First-principles data

r²SCAN run on ordered PbGe0.5Si2.5 (space group P3m1) (remark: metallic, and in good metals electrons carry most of the heat; the lattice part leaves out scattering by electrons, so may be too high) finished: lowest Γ-point phonon frequency excluding acoustic modes (imaginary reported as negative) = 33.20 cm^-1, average lattice thermal conductivity at 300 K = 20.76 W/mK, phonon thermal conductivity κph in the plane normal to c at 300 K = 25.81 W/mK, phonon thermal conductivity along the c-axis at 300 K = 10.66 W/mK, Tr(κL)/3 at 300 K with zero isotopic mass variance = 21.80 W/mK
r²SCAN run on AgCuMgSnTe4 (space group I-4) finished: unit-cell parameter a = 6.365 Å, c-axis lattice parameter = 12.53 Å, ρ_calc = 5.395 g/cm3, mean nearest-neighbor separation = 2.660 Å, shortest Te nearest-neighbour distance = 2.575 Å, longest Te bond length in the first coordination shell = 2.821 Å
LDA run on phosphorus(III) chloride (space group P63) finished: compression modulus = 12 GPa
LDA run on Li3S2SbSe2 (space group Fmm2) finished: mixing enthalpy with respect to I-42m Li3SbS4 and I-42m Li3SbSe4 = 1.785 meV/atom